{"compound": "Hf6Zr2N", "space_group": "Fm-3m", "system": "Mo substituting for Hf, 1 in 24", "method": "HSE06", "substitutional energy [eV]": 1.24}
{"compound": "F₃Na(112̄0) surface", "space_group": "R3̄m, No. 166", "system": "d_slab = 7.4 Å", "method": "vdW-DF2", "E_surf [J/m²]": 0.31}
{"compound": "CoMnS3", "space_group": "P21/m", "system": "(100) surface, 11.3 Å film", "method": "PBEsol+SOC", "total magnetic moment per atom [μB per atom]": 0.49}
{"compound": "WZ indium monoarsenide", "system": "silicon incorporated on the arsenic sublattice (Si_As), with 6.25% silicon", "method": "r2SCAN", "remark": "doubtful", "total magnetization of the cell [μ_B]": 0.250, "maximum local spin moment [μ_B]": 0.037}
{"compound": "CaAl₂O₄ (calcium monoaluminate)", "space_group": "P2₁/m, No. 11", "system": "mercury incorporated on the aluminum sublattice (Hg_Al) (site 2 of 2), 1 in every 16 substituted", "method": "rev-vdW-DF2", "remark": "doubtful: it includes the strain energy of another functional's geometry", "substitutional energy [eV]": 10.98}
{"compound": "As₃Ga₃InP", "space_group": "P1, No. 1", "system": "beryllium incorporated on the gallium sublattice (Be_Ga) (next to 3 As and 1 P), 1 in every 12 substituted", "method": "r2SCAN", "unit-cell edge length a [angstrom]": 4.009, "lattice parameter b [angstrom]": 6.967, "c-axis length [angstrom]": 6.985, "average nearest-neighbor distance at the 4-coordinate dopant site [angstrom]": 2.289, "ΔV_atom/V_atom [%]": -1.803}
{"compound": "2H-germanium", "system": "boron on a lattice site (B_Ge), 1 in every 48 substituted", "method": "r2SCAN", "computed energy gap between occupied and unoccupied states [eV]": 0.000}
{"compound": "Cl₅Cs₂MoO(100) surface", "space_group": "I4mm, No. 107", "system": "d_slab = 7.2 Å", "method": "LDA", "total magnetic moment per atom [μB per atom]": 0.11}
{"compound": "Ti2TaSn", "space_group": "P4/mmm", "method": "v2-sregTM", "DOS near EF (about ±0.4 eV) [states/eV per atom]": 0.829}
{"compound": "CHf₂N₃Zr₂", "space_group": "R3̄m, No. 166", "system": "neutral nitrogen antisite on the carbon site (N_C), supercell of 32 atoms", "method": "PBEsol", "DOS near EF (about ±0.4 eV) [states/eV per atom]": 0.290}
{"compound": "IrMgPtSc", "space_group": "P4mm, No. 99", "method": "HSE06", "DOS near EF (about ±0.4 eV) [states/eV per atom]": 0.181}
{"compound": "As₃Ga₅PSb(010) surface", "space_group": "Imm2, No. 44", "system": "d_slab = 6.1 Å", "method": "PBEsol", "E_surf [J/m²]": 0.71}
{"compound": "IrCo5", "space_group": "P-62m", "method": "r2SCAN+rVV10", "DOS near EF (about ±0.4 eV) [states/eV per atom]": 0.813, "spin polarization near the Fermi level [%]": -63.05, "maximum local spin moment [μ_B]": 1.934}
{"compound": "ordered Mg₀.₅Zn₀.₅O(100) surface", "space_group": "P4̄m2, No. 115", "system": "d_slab = 4.9 Å", "method": "HSE06", "nearest-neighbor distance averaged over all atoms [angstrom]": 1.896, "slab thickness d between the centres of the outermost atoms [angstrom]": 3.252, "shortest interatomic contact [angstrom]": 1.862}
{"compound": "Nb2Mo2S3Se5", "space_group": "Cm", "system": "sheet, 1 layer", "method": "rVV10", "remark": "doubtful", "E_vac − E_VBM [eV]": 5.80}
{"compound": "In₃RhSn₂Sr₃(101̄0) surface", "space_group": "P6̄2m, No. 189", "system": "d_slab = 20.0 Å", "method": "HSE06", "computed band gap [eV]": 0.00}